| compound | symmetry | case | method | remark | result |
|---|---|---|---|---|---|
| monoclinic ZrO2 | P21/c | vanadium (V, which isn't a vacancy) on Zr's site, charge -2, spin 3/2, about C1 symmetry, nucleus: V with 6 O at 2.05 to 2.30 Å, part of the defect and with the most spin | DD-PBE0 on HSE06 geometries | not checked against measurements | quadrupole coupling eQVzz/h of ⁵¹V 1.11 MHz |
| 4H-SiC | - | complex of a vanadium substitutional on Si and a C vacancy, 4H polytype, charge 0, spin 1/2, on the hexagonal site of C and the hexagonal site of Si, about Cs symmetry, nucleus: V with 3 C at 2.05 Å, part of the defect and with the most spin | DD-PBE0 on HSE06 geometries | not checked against measurements | quadrupole coupling eQVzz/h of ⁵¹V 3.14 MHz |
| tetragonal SrTiO₃ | - | vanadium substitutional on Ti, charge 0, spin 1/2, about C1 symmetry, nucleus: V with 6 O at 1.75 to 2.02 Å, part of the defect and with the most spin | HSE06 hybrid DFT | not checked against measurements; some of the distortion may be the host's own | quadrupole coupling eQVzz/h of ⁵¹V -5.47 MHz; field-gradient asymmetry η 0.02 |
| Si | - | complex of a substitutional Au dopant and vanadium at an interstitial site, charge -1, spin 3/2, about C3v symmetry, nucleus: V with 9 Si at 2.49 to 2.72 Å and 1 Au at 2.61 Å, part of the defect and with the most spin | HSE06 hybrid DFT | not checked against measurements; sensitive to the k-mesh | quadrupole coupling eQVzz/h of ⁵¹V 1.01 MHz; field-gradient asymmetry η 0.00 |